{"compound": "C8H10N4OS2", "space_group": "P21", "method": "r2SCAN+rVV10", "compression modulus [GPa]": 13}
{"compound": "Al6InCu6", "space_group": "Immm", "method": "DFT (r2SCAN)", "compression modulus [GPa]": 114}
{"compound": "AuO", "space_group": "C2/c", "method": "DFT (r2SCAN)", "compression modulus [GPa]": 76}
{"compound": "minrecordite (CaZnC2O6)", "method": "DFT (r2SCAN)", "compression modulus [GPa]": 106}